Formula & Symmetry & Method & Formation energy [eV/atom] \\
\hline
MoSnS4 & P-6m2, hexagonal & LDA & -0.56 \\